Calculated properties

- ZrVCSi in P-3m1: rVV10 formation energy from the elements -0.53 eV per atom
- YAu2As2 (yttrium gold arsenide) in No. 164: PET-OMat-S (machine-learned potential) formation energy from the elements -0.54 eV per atom
- intermetallic TaRh2Zn in No. 139: LDA (remark: doubtful: it includes the strain energy of another functional's geometry) formation energy from the elements -0.59 eV per atom
- intermetallic BaAg2Ga2 in No. 139: r²SCAN-L formation energy from the elements -0.32 eV per atom
- intermetallic Lu2MnCo2 in No. 71: r2SCAN (remark: doubtful) formation energy from the elements -0.17 eV per atom
- ordered MgSe0.25Te0.75 in No. 65: r2SCAN formation energy from the elements -1.07 eV per atom
- NbRu3B (niobium ruthenium boride) in No. 221: RPA@r²SCAN formation energy from the elements -0.26 eV per atom
- CdCo2P2 (cadmium cobalt phosphide) in No. 139: r2SCAN formation energy from the elements -0.26 eV per atom
- AgBiF4 (silver bismuth fluoride) in No. 141: PBEsol+D3 formation energy from the elements -2.03 eV per atom
- intermetallic Hf3RhCu2 in No. 123: vdW-DF-cx (remark: doubtful: it includes the strain energy of another functional's geometry) formation energy from the elements -0.35 eV per atom
- Li4Be4AsP3 in No. 44: PET-MAD-S 1.6 (machine-learned potential) formation energy from the elements -0.61 eV per atom
- GeRu2O6 in No. 162: SevenNet-l3i5 (machine-learned potential) formation energy from the elements -1.10 eV per atom
- BaYNO in No. 123: MACE-MPA-0 (machine-learned potential) formation energy from the elements -1.77 eV per atom
- Sc2S3 (scandium sulfide) in No. 70: PBEsol formation energy from the elements -1.99 eV per atom; vs lab value: formation enthalpy = -1171.5 kJ/mol (298 K)
- NiRhCo8 in P4/m: HSE06 formation energy from the elements -0.21 eV per atom
- Hf2NbC2N in No. 107: AM05 (remark: doubtful: it includes the strain energy of another functional's geometry) formation energy from the elements -1.17 eV per atom
- Zn5S4Se in Imm2: r2SCAN formation energy from the elements -0.96 eV per atom
- ZrZn2Si (zirconium zinc silicide) in No. 123: PET-OMat-S (machine-learned potential) formation energy from the elements -0.40 eV per atom
- Y6InGa2P3 (yttrium indium gallium phosphide) in No. 12: PET-OMat-S (machine-learned potential) formation energy from the elements -1.04 eV per atom
- Cd2Mg2S3Se in No. 160: r2SCAN formation energy from the elements -1.19 eV per atom
- ZrTi3Sb2P2 in No. 156: PET-OMat-S (machine-learned potential) formation energy from the elements -0.96 eV per atom
- LaInOTe2 in Aem2: GAM (remark: doubtful: it includes the strain energy of another functional's geometry) formation energy from the elements -1.26 eV per atom
- Zn2CdHgS3Se in No. 6: MACE-MPA-0 (machine-learned potential) formation energy from the elements -0.58 eV per atom
- BaMg2Au2 in I4/mmm: rev-vdW-DF2 (remark: doubtful: it includes the strain energy of another functional's geometry) formation energy from the elements -0.63 eV per atom